First-principles data

Calculations on Fe5Pt6Cu (No. 65) with r²SCAN yield a nearest neighbours (Fe–Pt) of 2.64 Å and a nearest neighbours (Pt–Cu) of 2.64 Å.
Calculations on MgTaRuRh (No. 216) with r²SCAN yield a nearest neighbours (Mg–Rh) of 2.69 Å and a nearest neighbours (Ta–Ru) of 2.69 Å.
With r²SCAN, we obtain for HfZrIr2As2 (No. 6) a nearest neighbours (Hf–Ir) of 2.63 Å, a nearest neighbours (Ir–As) of 2.63 Å and a nearest neighbours (Zr–Ir) of 2.65 Å.
With r²SCAN, we obtain for LaHfSbO6 (P312) a nearest neighbours (Sb–O) of 1.99 Å, a nearest neighbours (Hf–O) of 2.09 Å and a nearest neighbours (La–O) of 2.47 Å.
With r²SCAN, we obtain for Pb6(BP4O16)(PO4) (No. 81) a nearest neighbours (B–O) of 1.46 Å, a nearest neighbours (P–O) of 1.52 Å and a nearest neighbours (Pb–O) of 2.40 Å.
With r²SCAN, we obtain for Ba2PdGa10 (I4/mmm) a nearest neighbours (Ga–Ga) of 2.60 Å, a nearest neighbours (Pd–Ga) of 2.61 Å and a nearest neighbours (Ba–Ga) of 3.41 Å.
Calculations on MnCoNiZn (No. 216) with r²SCAN yield a nearest neighbours (Co–Zn) of 2.48 Å, a nearest neighbours (Mn–Co) of 2.48 Å and a nearest neighbours (Mn–Ni) of 2.48 Å.
With r2SCAN+rVV10, we obtain for YbPSe4 (No. 2) a nearest neighbours (P–Se) of 2.19 Å and a nearest neighbours (Yb–Se) of 2.84 Å.
Calculations on MnPd3Al2 (P4/mmm) with r²SCAN yield a nearest neighbours (Pd–Al) of 2.59 Å and a nearest neighbours (Mn–Pd) of 2.76 Å.
Calculations on Ba3AlS5 (No. 140) with r2SCAN+rVV10 yield a nearest neighbours (Al–S) of 2.23 Å and a nearest neighbours (Ba–S) of 3.06 Å.
With r²SCAN, we obtain for Sc2RhAl (No. 123) a nearest neighbours (Sc–Rh) of 2.79 Å and a nearest neighbours (Sc–Al) of 2.92 Å.
Calculations on LiTl3Ce2Se6 (No. 12) with r2SCAN+rVV10 yield a nearest neighbours (Ce–Se) of 2.84 Å, a nearest neighbours (Li–Se) of 2.88 Å and a nearest neighbours (Tl–Se) of 3.25 Å.
With r²SCAN, we obtain for Pd2IrO6 (Pnnm) a nearest neighbours (Ir–O) of 1.93 Å and a nearest neighbours (Pd–O) of 2.00 Å.
With r2SCAN+rVV10, we obtain for RbCuUSe4 (No. 11) a nearest neighbours (Cu–Se) of 2.35 Å, a nearest neighbours (U–Se) of 2.70 Å and a nearest neighbours (Rb–Se) of 3.30 Å.
Calculations on La2MgH8 (No. 71) with r²SCAN yield a nearest neighbours (Mg–H) of 1.98 Å, a nearest neighbours (H–H) of 2.27 Å and a nearest neighbours (La–H) of 2.36 Å.
Calculations on Ra3CaAm2O9 (No. 164) with r²SCAN yield a nearest neighbours (Am–O) of 2.08 Å, a nearest neighbours (Ca–O) of 2.31 Å and a nearest neighbours (Ra–O) of 3.04 Å.
With r²SCAN, we obtain for CaPtGeO6 (P-31c) a nearest neighbours (Ge–O) of 1.89 Å, a nearest neighbours (Pt–O) of 1.95 Å and a nearest neighbours (Ca–O) of 2.36 Å.
Calculations on Sr3Rh2Pd2Sb4 (P-3m1) with r2SCAN+rVV10 yield a nearest neighbours (Rh–Sb) of 2.54 Å, a nearest neighbours (Pd–Sb) of 2.57 Å and a nearest neighbours (Sr–Sb) of 3.39 Å.
Calculations on Y3Mg3Pd2Ga (No. 189) with r²SCAN yield a nearest neighbours (Mg–Ga) of 2.76 Å, a nearest neighbours (Mg–Pd) of 2.86 Å and a nearest neighbours (Y–Pd) of 3.04 Å.
Calculations on Cu2ZrTe3 (No. 11) with r2SCAN+rVV10 yield a nearest neighbours (Cu–Te) of 2.62 Å and a nearest neighbours (Zr–Te) of 2.73 Å.
With r²SCAN, we obtain for Ce6PuCoTl2 (No. 225) a nearest neighbours (Ce–Pu) of 2.45 Å, a nearest neighbours (Ce–Co) of 2.65 Å and a nearest neighbours (Ce–Tl) of 3.61 Å.
Calculations on Li4PtGeO6 (C2) with r²SCAN yield a nearest neighbours (Ge–O) of 1.91 Å, a nearest neighbours (Pt–O) of 2.02 Å and a nearest neighbours (Li–O) of 2.05 Å.
Calculations on Mn2GeS4 (Fd-3m) with r²SCAN yield a nearest neighbours (Ge–S) of 2.27 Å and a nearest neighbours (Mn–S) of 2.55 Å.
Calculations on Ba13Mg2 (P-1) with r²SCAN yield a nearest neighbours (Ba–Mg) of 3.68 Å and a nearest neighbours (Ba–Ba) of 4.16 Å.